First-principles data

crystal & space group & system & method & D(E) averaged from about 0.2 eV below to about 0.2 eV above E$_F$ [states/eV per atom] \\
\hline
Lu$_5$Se$_4$O & I4/mmm, #139 & - & GGA-PBEsol & 0.392 \\
Al$_8$Cu & I4/mmm, #139 & (001)-plane biaxial strain: -1% & DFT-LDA & 0.321 \\